Crystal & Symmetry & System & Theory & Remark & Result & experimental value \\
\hline
TiNbSi4 & F222 & W substitutional on Nb, 1 in 6 & vdW-DF-C09 & doubtful: it includes the strain energy of another functional's geometry & ΔE_sub 0.84 eV & - \\
PtPd5Si3 & Amm2 & - & PBE & - & a 3.538 Å; lattice parameter b 11.13 Å; unit-cell edge length c 6.620 Å & - \\
TaIn3 & Fm-3m & - & revPBE & doubtful: it includes the strain energy of another functional's geometry & enthalpy of mixing ΔH_mix with respect to pure Im-3m tantalum and Im-3m indium 706.9 meV per atom & - \\
alpha-aluminum oxide & R-3c & (10-11) slab, 9.9 Å film & SevenNet-l3i5 (machine-learned potential) & - & specific surface energy 2.02 J/m^2 & Al2O3 (R-3c): mean surface energy 1 J/m² (from equilibrium with liquid nickel, sessile drop) \\
rock-salt lutetium bismuthide & - & (001) slab, 18.4 Å film & r2SCAN & - & density of states N(E) averaged over approximately EF ± 0.2 eV 0.082 states/eV per atom & - \\
cuprostibite (dicopper antimonide) & - & Mg substitutional on Cu (12-fold site), 1 in 16 & LDA & - & density of states N(E) averaged over approximately EF ± 0.4 eV 0.292 states/eV per atom & - \\
WS2 & - & sheet & HSE06@PBE & - & calculated band gap Eg 2.56 eV & - \\
Li4SrSe2I2 & P4/mmm & - & PBEsol & - & a 4.701 Å; unit-cell edge length c 11.27 Å & - \\